First-principles data

Q: What does r2SCAN+rVV10//rev-vdW-DF2 give for the reaction CH3CH* → CH2CH* + H* on Si-terminated HfSi(210) (axes b < c < a) (remark: not checked against measurements)?
A: The reaction energy (each species adsorbed separately) is 0.44 eV.

Task: estimate the RPBE//r2SCAN+rVV10 result for the etch step (*Ge)GeH2(OH) + HF(g) → *GeH + GeH2F(OH)(g) (HF breaking the last Ge-Ge back bond) on H/Ge(111) at a coverage of one H on every top-layer Ge atom (1.25 nm² surface cell) (remark: r2SCAN+rVV10 missed its lab check on barriers).
Answer: activation barrier (from the adsorbed state) 1.98 eV, transition-state energy (relative to the separated reactants) 1.69 eV and reverse barrier (from the adsorbed products) 1.76 eV

Task: estimate the G0W0@ωB97X-D3(BJ)//ωB97X-D3(BJ) result for gaseous Ga(allyl)3 (name: tris(allyl)gallium) (remark: not checked against measurements).
Answer: binding energy of occupied level 8 (counted from the highest, with levels of like energy grouped) 14.4 eV, binding energy of occupied level 9 (counted from the highest, with levels of like energy grouped) 14.5 eV, binding energy of occupied level 10 (counted from the highest, with levels of like energy grouped) 15.8 eV, binding energy of occupied level 11 (counted from the highest, with levels of like energy grouped) 16.0 eV, binding energy of occupied level 12 (counted from the highest, with levels of like energy grouped) 18.4 eV and binding energy of occupied level 13 (counted from the highest, with levels of like energy grouped) 21.6 eV

Q: What does r2SCAN + Landauer transport give for the asymmetric 37° grain boundary (-3 1 5)/(7 -3 -8) in L10 TiAl (remark: this method missed its lab check on pure metals' clean boundaries; without spin, though a magnetic state lies lower; its magnetic state is unsure)?
A: The specific resistance is 1.70 fΩ m², the mean electron reflection probability (incident from the (-3 1 5) grain) is 57.8 %, the mean electron reflection probability (incident from the (7 -3 -8) grain) is 59.3 % and the Landauer conductance per area is 0.3440 ×10¹⁵ S/m².

Q: What does HISS give for an interstitial O2 molecule in a-GaZnO with Ga:Zn = 1:1 (located by a void, where at net charge 0 it sits as triplet molecular O2, one end forming a 2.33 Å Zn–O bond and the other O free of metal bonds) (remark: a learned potential made the glass; not checked against measurements, and a related check on crystals missed; one site in one model; includes a lasting rearrangement of the glass)?
A: The transition level below conduction band (0/-2) is 1.63 eV and the transition level below conduction band (-1/-2) is 1.27 eV.

Q: What does rev-vdW-DF2 with HSE06 band edges give for P at an interstitial site (P_i) in bixbyite La2O3 (using elemental reference phases for the atomic chemical potentials) (remark: a lower state may be missing; not checked against measurements)?
A: The formation energy with Fermi level in mid gap is 0.99 eV and the most stable charge with Fermi level in mid gap is 3 e.

Q: What does DFT-r2SCAN give for an H atom (neighbours In at 1.94 Å (which has 5 O), In at 2.01 Å (5 O); nearest O at 2.73 and 2.77 Å) at an O vacancy holding one H (charge +1; as H on metal; the missing O was bonded to 4 In; nearest metals In at 2.1 Å, In at 2.3 Å, In at 2.5 Å, In at 2.6 Å and Ga at 3.3 Å) in amorphous oxide with a metal composition of In:Ga:Zn = 4:1:1 (remark: such values missed their lab check, which had only other elements; a learned potential made the glass)?
A: The quadrupole coupling C_Q of ²H is -0.027 MHz and the field-gradient asymmetry η is 0.69.

Q: What does r2SCAN molecular dynamics give for the recoil ejection of HfF3 from the surface of fluorinated monoclinic HfO2(001), with 7.6 bridging F per nm², then modified (added HF: 0.9 per nm²) (outward-normal kick to the whole HfF3 group incl. shared ligands, 4 Hf-O and 2 F-Hf bonds to the surface, Hf 1.74 Å below the highest atom, 1.06 nm² cell, 0 K, one trajectory, 11.89 eV recoil) (remark: may be off, as the trajectory didn't conserve energy well)?
A: The gain in potential energy (at 17.8 fs) is 1.50 eV, the gain in potential energy (at 35.8 fs) is 2.80 eV, the gain in potential energy (at 56.8 fs) is 4.50 eV, the gain in potential energy (at 82.3 fs) is 6.19 eV, the gain in potential energy (at 113.8 fs) is 7.89 eV and the gain in potential energy (at 157.3 fs) is 8.55 eV.

Q: What does r2SCAN+rVV10 give for the band of the antisymmetric Mo-O stretch of O bonded to In and Mo (2 modes per cell) at the reacting site after the step MoO2Cl2 → MoO2Cl* + Cl* on bare (111) surface of bixbyite In2O3 (cell area 1.8 nm²) (remark: such values missed their lab check in r2SCAN+rVV10; other bonds also changed, which the equation doesn't show; noisy force constants; the product may have lower forms)?
A: The harmonic wavenumber (intensity-weighted mean) is 879 cm-1.

Q: What does r2SCAN+rVV10 give for a surface Co atom (bonded to 7 Si, and to I of the adsorbate; 0.5 Å below the adsorbate-free surface's top heavy atom; one of 2 alike) beside intact adsorbed TiI4 on pristine CoSi2(111) terminated by a complete Si–Co–Si triple layer (surface coverage 0.91 nm⁻²) (remark: partly dissociated, with a bond stretched by over 18%; at best metastable, as a reacted form is lower)?
A: The shortest bond length Co-Si is 2.25 Å, the longest bond length Co-Si is 2.39 Å and the bond length Co-I (to the adsorbate) is 2.67 Å.

Q: What does DFT-HSE06 give for a substitutional Pd impurity at the Pb site (Pd_Pb) in tetragonal perovskite TiPbO3 (remark: this charge state isn't settled)?
A: The distance from the Pd atom to its nearest neighbour, O (charge 0) is 1.99 Å, the displacement of the Pd atom from the lattice site (charge 0) is 1.40 Å, the distance from the Pd atom to its nearest neighbour, O (charge -1) is 2.13 Å, the displacement of the Pd atom from the lattice site (charge -1) is 1.36 Å, the distance from the Pd atom to its nearest neighbour, O (charge -2) is 2.11 Å and the displacement of the Pd atom from the lattice site (charge -2) is 1.50 Å.

Task: estimate the RPBE//rev-vdW-DF2 result for CHC adsorbed on N-precovered Rh(111) with 6.0 N atoms per nm² (surface cell area 1.01 nm²) (remark: the same calculation in rev-vdW-DF2 missed its lab check on clean surfaces; the layer has a lower arrangement that the search missed).
Answer: formation energy (against CH4(g) and H2(g)) 4.06 eV and change in adsorption energy from the clean surface (positive if weaker) 0.86 eV

Q: What does DFT-HSE06 give for a substitutional Cd impurity at the Ge site (Cd_Ge) in rutile GeO2 (most favourable atomic arrangement for each defect charge) (remark: the supercell may bias an open shell's anisotropy; not checked against measurements)?
A: The change in formation energy at a hydrostatic volume change of -1.5% (charge 0) is 233 meV, the change in formation energy at a hydrostatic volume change of +1.5% (charge 0) is -225 meV, the change in formation energy at -2% biaxial strain in the (001) plane (charge 0) is 322 meV, the change in formation energy at +2% biaxial strain in the (001) plane (charge 0) is -252 meV, the change in formation energy at -1% strain under uniaxial stress along [100] (charge 0) is 35 meV and the change in formation energy at +1% strain under uniaxial stress along [100] (charge 0) is -44 meV.

Task: estimate the DFT (LDA) result for polar orthorhombic (Pca21) HfO2 with Al on 6.25% of the cation sites and Mo on 3.12% of the cation sites (stress-free, one quasi-random Hf29Al2MoO64 cell, uniform polarization reversal with oxygen crossing the cation planes, through Pbcm) (remark: the same calculation in r2SCAN+rVV10 missed its lab check; real films switch at far lower fields).
Answer: intrinsic coercive field from the path's steepest slope (forward) 16.8 MV/cm and intrinsic coercive field from the path's steepest slope (backward) 15.2 MV/cm

Q: What does PBEsol on HSE06 geometries give for Ga on Si's site next to Te on Si's site in diamond cubic Si (space group Fd-3m) (charge 0, spin 1/2, about C3v symmetry, nucleus: Si with 4 Si at 2.36 Å, 4.48 Å from the atom with the most spin, mean of 3 alike, the higher in isotropic coupling's size of 2 such) (remark: the cell is far too small for this state; sensitive to the k-mesh)?
A: The net spin on the atom (in its Voronoi cell) is 0.004 electrons.

Q: What does harmonic transition-state theory on r2SCAN+rVV10//rev-vdW-DF2 give for the reaction MoCp(CO)2(NO)* → Mo(cyclo[CCHCHCHCH])(CO)2(NO)* + H* on Mo(110) precovered with 4.6 NH per nm² (surface cell area 1.75 nm²) (remark: the same calculation in rev-vdW-DF2 missed its lab check on clean surfaces' barriers; the barrier may be far too high, as the path may not begin at the reactant's lowest pose; may be too fast, as any rise to the separated fragments isn't counted)?
A: The log10 of the reaction probability per collision from the gas (300 °C, if the layer doesn't block it) is 0.0.

Q: What does DFT-r2SCAN give for AlAs (F-43m) with Cd on 1.56% of the Al sites (3.4×10²⁰ cm⁻³) (periodic array of neutral dopants, at the undoped r2SCAN lattice) (remark: not checked against measurements)?
A: The mean linear lattice strain if the cell were freed is 0.106 %, the linear lattice strain per dopant density is 3.11 Å³ and the calculated change in the band gap from the dopants' lattice strain alone is 0.005 eV.

Task: estimate the optB88-vdW//rev-vdW-DF2 result for the reaction H2O* + O* → 2 OH* on Ni-terminated δ-Ni2Si(100) (axes b < a < c) precovered with 15.3 Si per nm² (surface cell area 1.05 nm²) (remark: the same calculation in rev-vdW-DF2 missed its lab check on clean surfaces' barriers; the top lies below the separated reactants or products).
Answer: reverse activation barrier from the separately adsorbed products 0.15 eV and energy of the transition state less that on the clean surface, both relative to the gas -1.54 eV

Q: What does LAK on r2SCAN geometries give for a Zn atom (bonded to 4 O at 1.87 to 2.13 Å) in amorphous In-Zn mixed oxide with a molar In-to-Zn ratio of 1:2 (no defects, quench #6) (remark: such values missed their lab check; a learned potential made the glass)?
A: The quadrupole coupling C_Q of ⁶⁷Zn is -26.6 MHz.

Task: estimate the B3LYP-D4/C-PCM result for the aqueous cleavage of the Si-C bond of Si(OSiH3)(OH)2-CH3 (a cluster model of a low-k organosilicate) by water (helped by ethylenediamine) (3 further explicit waters, etchant at 1 mol/L, associative path) (remark: this method missed its lab check).
Answer: Gibbs energy rise at 25 °C (between the two points that set ωB97M-V's barrier) 162.8 kJ/mol

Q: What does RPBE give for migration of the complex of substitutional Si and a vacancy on Ni sites along the Σ3 (112) symmetric tilt grain boundary about [1-10] in CsCl-structured NiAl (remark: not checked against measurements; the defect's lowest form includes an antisite, and might come apart)?
A: The segregation energy from the same defect in bulk NiAl (negative if bound) is -0.66 eV.

Task: estimate the ωB97M-V//r2SCAN+rVV10 result for the reaction O-H* + CoCp(CO)2 → O-Co(CO)2* + CpH (first ligand exchange) on hydroxylated alpha-Al2O3 (0001) surface with 15.3 bridging OH groups per square nanometre (1.37 nm² surface cell) (remark: not checked against measurements; other bonds change too).
Answer: reaction energy (from the separated reactants to the separated products) 0.72 eV

Task: estimate the G0W0@ωB97X-D3(BJ)//ωB97X-D3(BJ) result for gaseous EtCOOH (name: propionic acid).
Answer: binding energy of occupied level 7 (counted from the highest, with levels of like energy grouped) 16.7 eV, binding energy of occupied level 8 (counted from the highest, with levels of like energy grouped) 16.9 eV, binding energy of occupied level 9 (counted from the highest, with levels of like energy grouped) 17.2 eV and binding energy of occupied level 10 (counted from the highest, with levels of like energy grouped) 19.9 eV

Task: estimate the DFT-HSE06 result for the F–La complex (F_O–La_Zr) in zircon (ZrSiO4) (charge +1, spin 1/2, about C1 symmetry, nucleus: Zr with 8 O at 2.05 to 2.31 Å, 2.11 Å from the atom with the most spin) (remark: the defect's images may have set the spin's place).
Answer: quadrupole coupling eQVzz/h of ⁹¹Zr -25.6 MHz, field-gradient asymmetry η 0.69, net spin on the atom (in its Voronoi cell) -0.014 electrons, net s spin on the atom (in its PAW sphere) -0.003 electrons, net p spin on the atom (in its PAW sphere) -0.001 electrons and net d spin on the atom (in its PAW sphere) -0.010 electrons

Q: What does RPBE give for a tin adatom on silver (100) (remark: the same calculation in r2SCAN+rVV10 missed its lab check on metal adatoms)?
A: The adsorption energy from the free atom (negative if bound) is -2.760 eV.

Task: estimate the rev-vdW-DF2 result for I in place of one Si atom 4.6 Å below the Si/Ti-terminated C54-TiSi2(131) surface (axes a < b < c).
Answer: height of I above the clean surface's top atoms -4.46 Å, displacement of I from the lattice site 0.12 Å, distance from I to the nearest Ti 2.61 Å, distance from I to the nearest Si 2.84 Å, Bader charge of I -0.63 e and largest displacement of a host atom 0.48 Å

Q: What does rev-vdW-DF2//r2SCAN+rVV10 give for the reaction Hf(CF3COO)3* + F* + CF3COOH(g) → Hf(CF3COO)4* + HF(g) at a top Hf atom (originally bonded to 6 F; already out on the surface, 6.3 Å from its lattice site) on m-HfO2(-111) fluorinated to 18.3 F per nm² (1.31 nm² supercell with the surface rebuilt) (remark: not checked against measurements; crowded by its periodic images; includes a rearrangement of the surface; the surface has many rebuilt forms, and lower ones may exist; the surface is metastable, as it has a lower form)?
A: The reaction energy of the ligand's uptake is -0.29 eV.

Q: What does DFT-r2SCAN give for In:MgZnO2 (Pmc2₁) at [In] = 6.6×10²⁰ cm⁻³, i.e. 3.12% of the Zn sites (atomically ordered alloy, neutral dopants on a regular lattice, r2SCAN cell of the dopant-free crystal, SOC off) (remark: not checked against measurements)?
A: The number of free electrons per dopant is 1.

Q: What does RPBE on rescaled r2SCAN geometries give for a self-supporting film (orientation (001), thickness 1.82 nm) of HfSi2 (space group Cmcm, No. 63) (at 300 K, for charge transport in the [100] direction in a slab of 10 atomic planes) (remark: not checked against measurements)?
A: The ballistic conductance per width is 6.12 G₀/nm, the ballistic conductance per cross-sectional area is 0.258 ×10¹⁵ S/m², the ratio to the bulk's ballistic conductance per area is 0.681 and the ratio to the bulk's conductivity (at the same constant relaxation time) is 0.458.

Task: estimate the LDA on r2SCAN+rVV10 geometries result for a free-standing (001) film of 6 cation layers cut from monoclinic (P21/c) HfO2 (2×1 cell, bare, doped with 2 Sm for Hf and 1 O vacancy per 53 Å² cell, dopants in the second cation layer) (remark: the same calculation in r2SCAN+rVV10 missed its lab check; includes a move of the O vacancy to the surface; the doped film is only metastable with the dopants in the middle).
Answer: segregation energy from the film's middle (negative if favorable) -0.532 eV per Sm

Task: estimate the TASK result for zinc substituting for aluminum near the interface of amorphous Al2O3 on amorphous InGaZn4O7 (site in the amorphous Al2O3 film, 5.2 Å off interface 1, CN = 4 (O)) (remark: one site in one model; one charge is only metastable; the glass itself may hold the carrier; involves a charge at which the stack's own anions bond to each other; the same calculation in HSE06 missed its lab check).
Answer: transition level above valence band of amorphous InGaZn4O7 (+1/0) -0.18 eV and transition level above valence band of amorphous InGaZn4O7 (+1/-1) -0.13 eV

Task: estimate the DFT-r2SCAN result for indium substituting for hafnium near the interface of amorphous HfO2 on amorphous InGa3Zn2O8 (site in the amorphous HfO2 film, 0.6 Å off interface 2, CN = 6 (O)) (remark: one site in one model; shallow levels aren't counted; includes a wider rearrangement of the stack).
Answer: stable charge with the Fermi level at the VBM of amorphous InGa3Zn2O8 1 e and stable charge with the Fermi level at the CBM of amorphous InGa3Zn2O8 -1 e